Relaxed structures from a DFT study of the etch step (*Si)2(*SiF)SiF → the surface without it + SiF2(g) (SiF2 leaving, with its neighbour's F; doped with P; P in place of a subsurface Si, two bonds from the site) on Si(100)-(2×1), with one F on each dimer atom

They can include metastable forms, forms that only their symmetry keeps from distorting, and reference structures, such as a clean host or a free molecule. Many lattices were held, and may come from another functional. Learned potentials proposed many of the starting structures, and made any amorphous part.

A slab (8 F, 16 H, 1 P and 55 Si atoms, net moment 1 μB), relaxed in r2SCAN+rVV10 with the first 32 atoms held:
80
Lattice="10.8715 0 0 0 10.8715 0 0 0 25" pbc="T T F"
H 0.806 0.806 6.004
H 6.24 0.804 6
H 1.912 1.912 6.004
H 7.35 1.914 6
H 3.523 3.523 6.004
H 8.957 3.522 6
H 4.63 4.63 6.004
H 10.068 4.632 6
H 0.804 6.24 6
H 6.241 6.241 6.004
H 1.914 7.35 6
H 7.348 7.348 6.004
H 3.522 8.957 6
H 8.959 8.959 6.004
H 4.632 10.068 6
H 10.066 10.066 6.004
Si 0 0 6.927
Si 5.436 0 6.927
Si 2.718 2.718 6.927
Si 8.154 2.718 6.927
Si 0 5.436 6.927
Si 5.436 5.436 6.927
Si 2.718 8.154 6.927
Si 8.154 8.154 6.927
Si 4.077 1.359 8.286
Si 9.513 1.359 8.286
Si 1.359 4.077 8.286
Si 6.795 4.077 8.286
Si 4.077 6.795 8.286
Si 9.513 6.795 8.286
Si 1.359 9.513 8.286
Si 6.795 9.513 8.286
Si 8.139 0.011 9.641
Si 5.471 2.694 9.647
Si 10.851 2.738 9.639
Si 8.168 5.408 9.639
Si 2.701 5.462 9.648
Si 0.023 8.127 9.644
Si 5.398 8.184 9.636
Si 2.728 10.869 9.637
Si 1.367 1.382 10.94
Si 4.08 4.069 10.938
Si 6.782 6.8 10.914
Si 9.512 9.5 10.933
Si 4.07 9.534 11.047
Si 6.8 1.342 11.065
Si 9.51 4.078 11.055
Si 1.353 6.783 11.074
P 5.453 5.418 12.211
Si 2.753 2.711 12.313
Si 8.152 8.129 12.274
Si 0.015 10.865 12.26
Si 8.144 2.725 12.433
Si 2.744 8.152 12.417
Si 5.428 -0.001 12.455
Si -0.001 5.404 12.459
Si 4.189 6.717 13.646
Si 9.569 1.31 13.717
Si 1.41 3.999 13.745
Si 6.654 4.089 13.695
Si 9.476 6.829 13.731
Si 1.328 9.549 13.73
Si 6.859 9.469 13.714
Si 4.081 1.428 13.768
Si 2.248 0.49 14.921
Si 0.511 2.185 14.934
Si 4.762 3.376 14.875
Si 7.643 5.904 14.867
Si 5.973 7.642 14.875
Si 10.381 8.651 14.927
Si 8.673 10.368 14.906
Si 2.802 5.389 15.022
F 1.703 6.62 15.188
F 2.609 0.102 16.435
F 0.115 2.561 16.441
F 7.979 5.44 16.364
F 5.468 7.971 16.359
F 8.269 10.749 16.411
F 10.687 8.325 16.462
F 3.078 5.209 16.585

A slab (8 F, 16 H, 1 P and 55 Si atoms, net moment 1 μB), relaxed in r2SCAN+rVV10 with the first 32 atoms held:
80
Lattice="10.8715 0 0 0 10.8715 0 0 0 25" pbc="T T F"
H 0.806 0.806 6.004
H 6.24 0.804 6
H 1.912 1.912 6.004
H 7.35 1.914 6
H 3.523 3.523 6.004
H 8.957 3.522 6
H 4.63 4.63 6.004
H 10.068 4.632 6
H 0.804 6.24 6
H 6.241 6.241 6.004
H 1.914 7.35 6
H 7.348 7.348 6.004
H 3.522 8.957 6
H 8.959 8.959 6.004
H 4.632 10.068 6
H 10.066 10.066 6.004
Si 0 0 6.927
Si 5.436 0 6.927
Si 2.718 2.718 6.927
Si 8.154 2.718 6.927
Si 0 5.436 6.927
Si 5.436 5.436 6.927
Si 2.718 8.154 6.927
Si 8.154 8.154 6.927
Si 4.077 1.359 8.286
Si 9.513 1.359 8.286
Si 1.359 4.077 8.286
Si 6.795 4.077 8.286
Si 4.077 6.795 8.286
Si 9.513 6.795 8.286
Si 1.359 9.513 8.286
Si 6.795 9.513 8.286
Si 8.133 0.018 9.644
Si 5.474 2.691 9.646
Si 10.867 2.731 9.64
Si 8.169 5.404 9.64
Si 2.695 5.469 9.642
Si 0.012 8.138 9.641
Si 5.404 8.167 9.639
Si 2.731 10.866 9.638
Si 4.076 4.076 10.918
Si 6.777 6.776 10.935
Si 9.503 9.506 10.94
Si 1.386 1.383 10.957
Si 9.518 4.069 11.039
Si 4.08 9.531 11.035
Si 6.799 1.347 11.078
Si 1.346 6.797 11.062
P 5.437 5.39 12.23
Si 0.011 0.003 12.27
Si 2.776 2.728 12.318
Si 8.134 8.139 12.285
Si 8.147 2.747 12.432
Si 10.851 5.431 12.435
Si 2.724 8.174 12.402
Si 5.403 0.01 12.456
Si 4.183 6.744 13.61
Si 9.56 1.327 13.723
Si 1.378 4.01 13.703
Si 6.644 4.04 13.734
Si 9.461 6.841 13.739
Si 6.838 9.488 13.724
Si 1.333 9.575 13.744
Si 4.13 1.489 13.787
Si 2.285 0.527 14.917
Si 0.516 2.194 14.934
Si 2.736 5.448 14.942
Si 7.624 5.888 14.863
Si 5.967 7.64 14.874
Si 10.369 8.672 14.929
Si 8.657 10.388 14.914
Si 5.723 2.482 15.219
F 1.793 6.563 15.604
F 3.477 4.737 16.154
F 2.628 0.127 16.433
F 0.137 2.601 16.438
F 7.966 5.457 16.369
F 5.438 7.948 16.356
F 8.294 10.73 16.437
F 10.677 8.337 16.463

A slab (8 F, 16 H, 1 P and 55 Si atoms, net moment 1 μB), relaxed in r2SCAN+rVV10 with the first 32 atoms held:
80
Lattice="10.8715 0 0 0 10.8715 0 0 0 25" pbc="T T F"
H 0.806 0.806 6.004
H 6.24 0.804 6
H 1.912 1.912 6.004
H 7.35 1.914 6
H 3.523 3.523 6.004
H 8.957 3.522 6
H 4.63 4.63 6.004
H 10.068 4.632 6
H 0.804 6.24 6
H 6.241 6.241 6.004
H 1.914 7.35 6
H 7.348 7.348 6.004
H 3.522 8.957 6
H 8.959 8.959 6.004
H 4.632 10.068 6
H 10.066 10.066 6.004
Si 0 0 6.927
Si 5.436 0 6.927
Si 2.718 2.718 6.927
Si 8.154 2.718 6.927
Si 0 5.436 6.927
Si 5.436 5.436 6.927
Si 2.718 8.154 6.927
Si 8.154 8.154 6.927
Si 4.077 1.359 8.286
Si 9.513 1.359 8.286
Si 1.359 4.077 8.286
Si 6.795 4.077 8.286
Si 4.077 6.795 8.286
Si 9.513 6.795 8.286
Si 1.359 9.513 8.286
Si 6.795 9.513 8.286
Si 8.135 0.015 9.638
Si 5.483 2.681 9.632
Si 10.869 2.732 9.642
Si 2.688 5.477 9.638
Si 5.404 8.167 9.644
Si 10.87 8.152 9.634
Si 8.176 5.4 9.653
Si 2.736 10.855 9.653
Si 4.084 4.067 10.875
Si 6.759 6.762 10.939
Si 9.49 9.511 10.948
Si 1.386 1.386 10.958
Si 1.331 6.825 11.043
Si 6.806 1.337 11.07
Si 9.55 4.08 11.062
Si 4.069 9.494 11.068
P 5.375 5.394 12.221
Si 0.001 0.018 12.269
Si 2.766 2.777 12.293
Si 8.113 8.133 12.282
Si 8.17 2.726 12.422
Si 0.036 5.448 12.461
Si 2.714 8.118 12.452
Si 5.424 10.858 12.452
Si 9.617 1.378 13.747
Si 4.107 1.488 13.729
Si 6.643 4.06 13.662
Si 1.647 4.255 13.733
Si 3.906 6.45 13.701
Si 9.452 6.84 13.727
Si 1.324 9.589 13.732
Si 6.784 9.418 13.752
Si 7.594 5.884 14.833
Si 5.797 7.491 14.818
Si 2.277 0.559 14.894
Si 0.65 2.371 14.891
Si 10.364 8.676 14.911
Si 8.647 10.392 14.925
Si 5.835 2.367 15.066
F 2.717 8.125 15.913
F 7.923 5.442 16.343
F 2.627 0.183 16.42
F 0.223 2.686 16.407
F 5.418 7.841 16.365
F 10.722 8.278 16.431
F 8.296 10.714 16.456
F 3.235 6.099 17.166
Si 3.048 7.672 17.448

A slab (6 F, 16 H, 1 P and 54 Si atoms, net moment 1 μB), relaxed in r2SCAN+rVV10 with the first 32 atoms held:
77
Lattice="10.8715 0 0 0 10.8715 0 0 0 25" pbc="T T F"
H 0.806 0.806 6.004
H 6.24 0.804 6
H 1.912 1.912 6.004
H 7.35 1.914 6
H 3.523 3.523 6.004
H 8.957 3.522 6
H 4.63 4.63 6.004
H 10.068 4.632 6
H 0.804 6.24 6
H 6.241 6.241 6.004
H 1.914 7.35 6
H 7.348 7.348 6.004
H 3.522 8.957 6
H 8.959 8.959 6.004
H 4.632 10.068 6
H 10.066 10.066 6.004
Si 0 0 6.927
Si 5.436 0 6.927
Si 2.718 2.718 6.927
Si 8.154 2.718 6.927
Si 0 5.436 6.927
Si 5.436 5.436 6.927
Si 2.718 8.154 6.927
Si 8.154 8.154 6.927
Si 4.077 1.359 8.286
Si 9.513 1.359 8.286
Si 1.359 4.077 8.286
Si 6.795 4.077 8.286
Si 4.077 6.795 8.286
Si 9.513 6.795 8.286
Si 1.359 9.513 8.286
Si 6.795 9.513 8.286
Si 8.138 0.012 9.638
Si 5.478 2.692 9.635
Si 10.845 2.742 9.65
Si 2.69 5.468 9.64
Si 0.011 8.138 9.639
Si 5.401 8.179 9.64
Si 2.735 10.857 9.635
Si 8.188 5.399 9.659
Si 1.362 1.365 10.922
Si 4.077 4.065 10.899
Si 6.777 6.784 10.915
Si 9.498 9.501 10.939
Si 6.812 1.35 11.06
Si 9.54 4.084 11.118
Si 1.341 6.803 11.06
Si 4.077 9.529 11.06
P 5.378 5.456 12.187
Si 10.859 0.015 12.259
Si 2.748 2.711 12.27
Si 8.143 8.119 12.278
Si 5.448 0.004 12.448
Si 2.728 8.146 12.418
Si 8.108 2.745 12.467
Si 0.091 5.414 12.523
Si 4.08 1.433 13.739
Si 9.606 1.381 13.744
Si 6.512 4.103 13.673
Si 4.015 6.598 13.68
Si 9.451 6.801 13.744
Si 6.84 9.449 13.725
Si 1.301 9.553 13.711
Si 1.706 4.132 13.798
Si 7.561 5.888 14.843
Si 5.858 7.592 14.838
Si 2.251 0.498 14.883
Si 0.636 2.305 14.902
Si 10.354 8.65 14.917
Si 8.673 10.397 14.915
Si 4.502 3.448 14.964
F 7.883 5.415 16.344
F 5.41 7.957 16.335
F 2.625 0.104 16.395
F 0.216 2.628 16.418
F 10.743 8.285 16.431
F 8.267 10.758 16.426

A slab (6 F, 16 H, 1 P and 54 Si atoms, net moment 1 μB), relaxed in r2SCAN+rVV10 with the first 32 atoms held:
77
Lattice="10.8715 0 0 0 10.8715 0 0 0 25" pbc="T T F"
H 0.806 0.806 6.004
H 6.24 0.804 6
H 1.912 1.912 6.004
H 7.35 1.914 6
H 3.523 3.523 6.004
H 8.958 3.522 6
H 4.63 4.63 6.004
H 10.068 4.632 6
H 0.804 6.24 6
H 6.241 6.241 6.004
H 7.348 7.348 6.004
H 1.914 7.35 6
H 3.522 8.958 6
H 8.959 8.959 6.004
H 4.632 10.068 6
H 10.066 10.066 6.004
Si 0 0 6.927
Si 5.436 0 6.927
Si 2.718 2.718 6.927
Si 8.154 2.718 6.927
Si 0 5.436 6.927
Si 5.436 5.436 6.927
Si 2.718 8.154 6.927
Si 8.154 8.154 6.927
Si 4.077 1.359 8.286
Si 9.513 1.359 8.286
Si 1.359 4.077 8.286
Si 6.795 4.077 8.286
Si 4.077 6.795 8.286
Si 9.513 6.795 8.286
Si 1.359 9.513 8.286
Si 6.795 9.513 8.286
Si 8.138 0.015 9.639
Si 5.471 2.688 9.636
Si 10.857 2.734 9.643
Si 8.178 5.404 9.629
Si 2.697 5.473 9.64
Si 0.015 8.137 9.641
Si 5.394 8.193 9.647
Si 2.74 10.842 9.659
Si 1.378 1.377 10.939
Si 4.093 4.083 10.903
Si 6.8 6.804 10.886
Si 9.51 9.511 10.938
Si 6.79 1.335 11.062
Si 9.508 4.071 11.059
Si 1.351 6.804 11.065
Si 4.065 9.503 11.124
P 5.467 5.433 12.164
Si 2.719 2.783 12.279
Si 8.121 8.16 12.268
Si 0.025 10.865 12.265
Si 8.137 2.711 12.431
Si 10.856 5.445 12.437
Si 5.401 0.054 12.498
Si 2.76 8.048 12.506
Si 6.662 4.131 13.649
Si 9.556 1.298 13.722
Si 1.391 4.065 13.71
Si 4.07 6.362 13.741
Si 9.472 6.874 13.711
Si 6.77 9.425 13.741
Si 1.37 9.574 13.743
Si 4.089 1.612 13.78
Si 7.652 5.918 14.837
Si 5.855 7.519 14.847
Si 2.271 0.581 14.897
Si 0.506 2.244 14.915
Si 10.39 8.685 14.917
Si 8.624 10.345 14.913
Si 4.693 3.659 14.993
F 7.993 5.416 16.324
F 5.415 7.88 16.348
F 2.63 0.197 16.416
F 0.099 2.6 16.425
F 10.74 8.271 16.428
F 8.252 10.748 16.422

A slab (6 F, 16 H, 1 P and 54 Si atoms, net moment 1 μB), relaxed in r2SCAN+rVV10 with the first 32 atoms held:
77
Lattice="10.8715 0 0 0 10.8715 0 0 0 25" pbc="T T F"
H 0.806 0.806 6.004
H 6.24 0.804 6
H 1.912 1.912 6.004
H 7.35 1.914 6
H 3.523 3.523 6.004
H 8.957 3.522 6
H 4.63 4.63 6.004
H 10.068 4.632 6
H 0.804 6.24 6
H 6.241 6.241 6.004
H 1.914 7.35 6
H 7.348 7.348 6.004
H 3.522 8.957 6
H 8.959 8.959 6.004
H 4.632 10.068 6
H 10.066 10.066 6.004
Si 0 0 6.927
Si 5.436 0 6.927
Si 2.718 2.718 6.927
Si 8.154 2.718 6.927
Si 0 5.436 6.927
Si 5.436 5.436 6.927
Si 2.718 8.154 6.927
Si 8.154 8.154 6.927
Si 4.077 1.359 8.286
Si 9.513 1.359 8.286
Si 1.359 4.077 8.286
Si 6.795 4.077 8.286
Si 4.077 6.795 8.286
Si 9.513 6.795 8.286
Si 1.359 9.513 8.286
Si 6.795 9.513 8.286
Si 8.136 0.016 9.64
Si 5.482 2.684 9.633
Si 10.868 2.731 9.643
Si 2.687 5.478 9.638
Si 0 8.151 9.633
Si 5.404 8.167 9.643
Si 8.175 5.401 9.652
Si 2.736 10.856 9.652
Si 4.085 4.071 10.877
Si 6.761 6.765 10.939
Si 9.494 9.511 10.947
Si 1.386 1.385 10.958
Si 1.329 6.823 11.045
Si 6.806 1.341 11.071
Si 9.547 4.079 11.061
Si 4.071 9.498 11.065
P 5.376 5.398 12.223
Si 0.006 0.015 12.272
Si 2.766 2.777 12.291
Si 8.116 8.135 12.282
Si 8.169 2.729 12.425
Si 2.72 8.118 12.445
Si 5.425 10.86 12.45
Si 0.029 5.448 12.46
Si 9.615 1.373 13.746
Si 4.108 1.49 13.727
Si 6.644 4.069 13.667
Si 1.626 4.238 13.726
Si 3.92 6.464 13.696
Si 9.448 6.84 13.731
Si 6.789 9.422 13.746
Si 1.331 9.583 13.736
Si 7.587 5.895 14.844
Si 5.794 7.515 14.838
Si 2.28 0.561 14.897
Si 0.64 2.362 14.892
Si 10.365 8.674 14.916
Si 8.647 10.39 14.926
Si 5.835 2.37 15.066
F 7.923 5.437 16.345
F 5.372 7.886 16.34
F 2.636 0.177 16.416
F 0.217 2.694 16.405
F 10.737 8.277 16.426
F 8.294 10.723 16.453
